(110) facet of CuCl, reaction Cu(NMe3)* + NMe3(g) → Cu(NMe3)2* at a top Cu atom (originally bonded to 3 Cl), lateral cell area of 1.60 nm² by rev-vdW-DF2//r²SCAN+rVV10 (remark: not checked against measurements; the whole slab distorted, so it may not be the real surface) → energy of reaction for ligand uptake -0.64 eV
amorphous gallium zinc oxide with an atomic Ga:Zn ratio of 1:5, O atom (bonded to 1 Ga and 2 Zn; to 1 Ga and 3 Zn without the defect; 3.69 Å from the defect) at interstitial H (charge -1; as a hydroxyl; nearest metals Ga at 2.3 Å, Zn at 2.6 Å, Zn at 2.7 Å, Ga at 2.7 Å and Ga at 3.4 Å) by r2SCAN meta-GGA (remark: such values missed their lab check; a learned potential made the glass; metals trap two of the electrons, and in HSE06 such forms are almost never as stable as charge +1) → C_Q(¹⁷O) 4.17 MHz, electric-field-gradient (EFG) asymmetry η 0.49
clean Mo(110), C atom (bonded to H and 2 C, and to Mo of the surface; C-C 1.49 Å, C-surface Mo 2.09 Å; one of 2 alike) of intact adsorbed Mo(C6H6)2, adsorbed at a surface density of 0.89 × 10¹⁴ per cm² by r²SCAN on r²SCAN+rVV10 geometries (remark: partly dissociated, with a bond stretched by over 18%) → Q$_{Bader}$ of C (ground state) -0.23 e, Q$_{Bader}$ of C (final state, incl. core-hole charge) -1.16 e, number of electrons gained by the adsorbate on core-hole formation from Bader analysis, which overestimates the charge transfer 0.90, CLS_max − CLS_min for C 1s over like atoms (initial state) 0.31 eV
purple plague [Fm-3m, #225], Bi dissolved, Δμ$_{i}$ ≤ 0 and vacancy E$_{f}$ ≥ 0 as the only bounds on the rich limits, no limits from other compounds by PBEsol on r²SCAN geometries (remark: the same calculation in r2SCAN missed its lab check; this route is in doubt) → Q (V_Al mechanism, equilibrium, Au-rich, from the most stable site) 1.58 eV, activation energy for Al-vacancy-mediated diffusion at equilibrium under Al-rich conditions, referenced to the most stable site 2.70 eV
a 5-atom Ag cluster on bare RuO2(110), unreacted with the surface by r²SCAN+rVV10 (remark: this method missed its lab check; the slab's magnetism may be an artefact) → heaped or upright form energy, taken relative to the flat-lying form -0.17 eV
gaseous Zn(Me-amd), name: (N,N'-dimethylacetamidinato)zinc by binary-encounter-Bethe (BEB) theory on G0W0 levels//ωB97X-D3(BJ) (remark: not checked against measurements) → Maxwellian EII rate coefficient at kT_e = 2 eV 1.2e-15 m³/s, Maxwellian EII rate coefficient at kT_e = 3 eV 6.3e-15 m³/s, Maxwellian EII rate coefficient at kT_e = 5 eV 3.1e-14 m³/s, Maxwellian EII rate coefficient at kT_e = 10 eV 1.4e-13 m³/s
monoclinic zirconia, pair made of germanium at the zirconium position and niobium at the zirconium position, charge -1, atom: Ge with 3 O at 1.94 to 2.03 Å, part of the defect by PBEsol ΔSCF on r²SCAN geometries (remark: such values missed their lab check) → Ge 2p core-level shift with respect to Ge_Zr in the 0 charge state -1.81 eV
clean Ag(111), ordered monolayer of the carboxylic acid C12H24O3 (R-COOH → RCOO* + ½ H2, R = 11-hydroxyundecyl) by optB88-vdW on rev-vdW-DF2 geometries (remark: not checked against measurements; a small difference, which magnifies errors) → grafting energy per additional molecule between grafting densities of 3.97 and 4.63 nm⁻² (negative = favourable) -1.4 eV, grafting energy per additional molecule between grafting densities of 4.63 and 5.56 nm⁻² (negative = favourable) -2.5 eV
single H adatom on a clean WC(0001) slab terminated by W by r²SCAN+rVV10 (remark: not checked against measurements) → energy change on adsorbing an isolated atom on the surface (negative if bound) -3.535 eV
exposed (100) plane of delta-phase ZnCl$_{2}$, reaction Zn(SMe2)2* + 2 Cl* → Zn vacancy + ZnCl2(SMe2)2(g) at a top Zn atom (originally bonded to 4 Cl), lateral cell area of 1.82 nm² by rev-vdW-DF2//r²SCAN+rVV10 (remark: not checked against measurements; a state may be metastable) → E$_{des}$ of the etch product 1.65 eV
(101) surface of α-cristobalite SiO$_{2}$ with 4.9 Q³ silanols per nm², reaction O-Sn(iPr)(NMe2)2* + H2O → O-Sn(iPr)(NMe2)(OH)* + HNMe2 (co-reactant's ligand exchange; following O-H* + Sn(iPr)(NMe2)3 → O-Sn(iPr)(NMe2)2* + HNMe2; the grafted Sn is bonded to one O of the surface), periodic cell with a 1.63 nm² cross section by HSE06-D3(BJ)//r²SCAN+rVV10 (remark: r2SCAN+rVV10 missed its lab check on barriers) → E$_{act}$ (adsorbed reactants → TS) 0.23 eV, transition-state energy relative to the separated reactants -0.45 eV, back-reaction barrier from the surface-bound products 0.22 eV, overall activation energy (maximum energy increase from any state to any later state, including desorption) 0.59 eV
IrAl(110) / SiO$_{2}$(0001) α-quartz (O-terminated) coincidence interface containing interstitial B, interfacial solute density of one atom per 1.27 nm², 10:6 surface cells in coincidence at 0°, SiO$_{2}$ side strained by 1.4% and -0.6% by r2SCAN meta-GGA (remark: not checked against measurements; an idealized interface, with no sites tried inside the SiO2; the partner has distorted; the host has moments that may be an artifact; the conductor would break within itself first; the fracture surfaces are metastable; the bare oxygen-rich face may have a lower form) → bulk-to-free-surface segregation energy of an interstitial solute, bulk IrAl to IrAl fracture surface (negative ⇒ segregation favoured) -5.25 eV
a shorted capacitor of polar (Pca21) ZrO2 (111) between Ru(0001) electrodes, 6 cation planes thick, hcp Ru strained to fit the film, abrupt single-domain model, polarization counted from cubic fluorite, with 1 O added for each outermost cation at its top interface by TASK on r²SCAN+rVV10 geometries (remark: not checked against measurements) → polarisation-induced change in mean electron barrier Δφ$_{n}$ (both interfaces, up state minus down state) -0.34 eV
amorphous In-Ga-Zn-O (In:Ga:Zn = 3:1:1), In atom (bonded to 6 O; 3.24 Å from the defect) at interstitial H (charge +1; as a hydroxyl; nearest metals Ga at 2.4 Å, Zn at 2.4 Å, Zn at 2.7 Å, In at 3.0 Å and In at 3.2 Å) by HSE06 on r²SCAN geometries (remark: such values missed their lab check, which had only other elements; a learned potential made the glass) → ¹¹⁵In nuclear quadrupole coupling constant (C_Q) 242 MHz
mono-H diamond(100)-(2×1), one H per dimer atom, etch step (*C)CH3 + H(g) → *C• + CH4(g) (H• breaking the last C-C back bond; once the site has reacted with 2 H2), lateral cell area of 1.01 nm² by r²SCAN+rVV10 → zero-point correction to the activation barrier from the adsorbed state -0.03 eV, ΔZPE of the transition state relative to the separated reactants 0.00 eV, ZPE correction to E$_{ads}$ before reaction 0.02 eV, ΔZPE of reaction (separated reactants → separated products) 0.08 eV
β-Si3N4(0001) with 6.0 NH2 and 6.0 NH per nm², reaction N-H* + TiCp(NMe2)3 → N-Ti(C5H5)(NMe2)2* + HNMe2 (first ligand exchange), 1.50 nm² cell by HSE06-D3(BJ)//r²SCAN+rVV10 with a ωB97M-V cluster correction (remark: not checked against measurements) → energy of adsorption of the unreacted species (exothermic taken as negative) -0.87 eV, reaction energy with reactants and products at infinite separation -0.13 eV, energy of the adsorbed products relative to the separated reactants, prior to desorption 0.56 eV
amorphous In-Ga-Zn-O (In:Ga:Zn = 1:3:6), In atom (bonded to 6 O at 2.08 to 2.41 Å), defect-free quenched configuration #6 by HSE06 on r²SCAN geometries (remark: such values missed their lab check, which had only other elements; a learned potential made the glass) → ¹¹⁵In nuclear quadrupole coupling constant (C_Q) -132 MHz
reaction Rh(C2H4)2(acac)* + O* → Rh(C2H4)2* + CH3C(O)2CHC(CH3)O* on Rh(211) precovered with 7.9 O per nm², 1.78 nm² cell, acac: acetylacetonate by r²SCAN+rVV10//rev-vdW-DF2 (remark: the same calculation in rev-vdW-DF2 missed its lab check on clean surfaces' barriers; the barrier may be too high, as the path starts above the reactants' lowest state; only an estimate, as no saddle converged; the slab's lower magnetic state isn't used; it binds differently on the clean surface; the clean surface's cell may differ in width; the clean surface's value is doubtful) → coverage-induced shift of the transition-state energy from its clean-surface value, both relative to the gas phase 4.39 eV
SiH$_{2}$Cl on the Si-terminated IrSi(011) surface (axes b < a < c) with a precoverage of 8.9 Cl per nm², simulation cell of 1.57 nm² in the surface plane by rev-vdW-DF2 (remark: the layer rearranges into a higher form than its reference, and a lower one may exist) → Bader charge on the adsorbate (net) 0.39 e, adsorption-induced work function change -0.25 eV, highest harmonic vibrational frequency of the adsorbate 2243 cm⁻¹
reaction Ir(hfac)(CO)2(g) + 15/2 H2O2(g) → Ir(s) + 7 CO2(g) + 5 H2O(g) + 6 HF(g), hfac: hexafluoroacetylacetonate by ωB97M(2) with measured sublimation enthalpies (remark: the same calculation in ωB97M-V missed its lab check) → reaction enthalpy at 298 K -27.40 eV
(OH + H)/Ge(100)-(2×1) (one pair per dimer, all OH on one side of the row), C atom (in C2H5; bonded to 2 H and C, and to Ge of the surface) of reacted ZnEt2 (split into C2H6OZn (with OH from the slab, on O) and C2H5 (on Ge)), adsorbed at a surface density of 0.78 × 10¹⁴ per cm² by PBEsol ΔSCF on r²SCAN+rVV10 geometries (remark: its lab check passed, but had no case like this; other products may be lower) → C 1s binding energy (referenced to the vacuum level of the adsorbate-free surface, calibrated to one measured line) 288.73 eV
4H-silicon carbide, pair made of a carbon-on-silicon antisite and vanadium at the silicon position, 4H polytype, charge -1, C1 symmetry, local vibrational mode: the 2nd highest of 5 found about its light atoms, mostly of atoms other than the defect's C, in a phonon gap by r2SCAN meta-GGA (remark: its lab check passed, but had no case like this; the defect has a further local mode, which wasn't calculated) → change in harmonic wavenumber when the defect's carbon-12 atom is replaced by carbon-13 -1.2 cm⁻¹
alpha-germanium selenide [Pnma, #62], silver at the germanium position, μ_Ag − μ_Ag(elemental) = 0 eV, μ_Ge − μ_Ge(elemental) = 0 eV by r²SCAN+rVV10 with HSE06 band edges + a hydrogenic model with r²SCAN's band mass (remark: not checked against measurements) → E$_{form}$ at the VBM (q = 0) 0.98 eV
bixbyite In2O3 [Ia-3], C on O's site next to F on O's site, charge 0, spin 1/2, about C1 symmetry, nucleus: In with 5 O at 2.15 to 2.33 Å and 1 C at 2.21 Å, 2.21 Å from the atom with the most spin by r²SCAN on HSE06 geometries (remark: this charge is never the stable one) → ¹¹⁵In nuclear quadrupole coupling constant -157 MHz, net spin within the atom's Voronoi cell 0.013 electrons
disilicon dinitride oxide, primary N recoil, sinoite structure, c < b < a, PKA bonded to 3 Si, 200-atom supercell, 0 K, recoil away from a neighbor about 3° off their bond axis, 60° from the direction to a bonded neighbor, 14° from the c axis, impact parameter 1.1 Å with the N atom 2.5 Å ahead, single trajectory, PKA energy 15.7 eV by r2SCAN meta-GGA (remark: not checked against measurements) → stored energy of the relaxed damage 8.76 eV
all-amorphous HfO$_{2}$-on-SiO$_{2}$ stack, Si atom (bonded to 3 O at 1.67 to 1.71 Å; 2.2 Å from the defect's centre; 0.9 Å into the amorphous SiO2 from the interface) at an O vacancy with added 2 H (charge -2; 1.1 Å into the amorphous HfO2 from the interface) in a stack by HSE06 ΔSCF (remark: atoms' shifts narrowly missed their lab check; one small model of the interface; the frozen core made Si's shifts 12% too large in test molecules) → ΔBE (Si 2p, same atom, with defect minus without) -1.97 eV
clean TiN(100) surface after addition of 8.4 O/nm², recoil ejection of TiO from the surface, 16.47 eV outward normal kick, whole TiO moiety with shared ligands, anchored by 1 Ti-N, 3 Ti-O and 1 O-Ti bonds, Ti 0.25 Å below the highest atom, 0.71 nm² cell, 0 K, 1 trajectory by r²SCAN molecular dynamics → sphere-integrated magnetic moment on the TiO fragment after 79.26 fs 1.05 μB, sphere-integrated magnetic moment on the TiO fragment after 100.94 fs 1.06 μB, sphere-integrated magnetic moment on the TiO fragment after 126.43 fs 1.11 μB
aqueous cleavage of the Si-N bond of Si(OPO(OH)2)(OH)2-NHSiH3 (a cluster model of nitride in phosphoric acid) by HO2⁻ (keeping its O-O bond), 3 added explicit waters, c(etchant) = 1 mol/L, associative path instead of the lowest path located by r²SCAN-D4/SMD//B3LYP-D4 (remark: this method missed its lab check; ωB97M-V's Si-N barriers are far below those from measured etch rates) → Gibbs free energy barrier at 25 °C (largest rise from the reactants or any preceding minimum) 63.5 kJ/mol
pseudomorphic Al$_{0.25}$Ga$_{0.75}$As layer on a GaAs(001) substrate, Ga atom (bonded to 3 As at 2.44 to 2.47 Å and 1 Ga at 2.54 Å; bonded to the added Ga; 6.4 Å into the Al0.25Ga0.75As from the interface) at Ga on As's site (charge 0; spin moment 2 μB; 4.9 Å into the Al0.25Ga0.75As from the interface) in a stack by HSE06 hybrid DFT (remark: one small model of the interface; the alloy is an ordered stand-in) → q$_{IAO}$(Ga) in the ground state 0.06 e
one cesium atom on an unsupported 1T-phase TiS$_{2}$ monolayer with one sulfur vacancy on the upper side by RPBE on r²SCAN+rVV10 geometries (remark: not checked against measurements) → energy barrier for penetration through the sheet from above, measured from the landing site 5.98 eV, E$_{b}$(bottom→top) through the sheet, referenced to the landing site 5.98 eV
hydrogenated amorphous silicon carbide (a-SiC:H, 42 at.% H, Si$_{40}$C$_{44}$H$_{60}$ cell), reaction Si-C + CH3OH → Si-OCH3 + H-C of one molecule with one Si-C bond, for a representative 1.86 Å bond between the Si under attack (bound to 1 H, 3 C) and the leaving-group C (bound to 4 Si, at 95°, 104° and 109° to the bond) by PBE0-D3(BJ) on r²SCAN+rVV10 geometries (remark: barely checked against measurements; the glass is a bond-switching model; probably about 0.2 eV too low, to judge by coupled cluster on molecules) → energy of the activated complex relative to the free gas and the bare glass 2.76 eV, E$_{a}$ (from the molecule's lowest state next to the bond) 2.37 eV
Mg2/Al(111), lowest-energy structure found, unreacted with the surface by r²SCAN+rVV10 (remark: this method missed its lab check) → E$_{b}$ = [n E$_{adatom}$/slab − E$_{cluster}$/slab − (n − 1) E$_{slab}$]/n 0.14 eV, detachment energy of one atom to an isolated adatom 0.27 eV, energy per atom above the bulk-metal reference 0.45 eV, cohesive energy per atom of the adsorbed cluster, including its bonding to the surface, vs. free atoms (positive = bound) 1.37 eV